First-principles data

crystal  system  theory  remark  isotropic hyperfine coupling constant A_iso of the 14N nucleus with the most spin density, charge state -1 [MHz]
an N dangling bond (backed by two Si) with added F near the interface of Si3N4 on the polar faces of GaN  2.7 Å into the amorphous Si3N4 from interface 1, the Ga face, (0001), of GaN against Si3N4  HSE06 hybrid DFT  one site in one model; the passivant doesn't stay bonded at the defect; the defect moves or rebonds away from this site; this method missed its lab check  41.7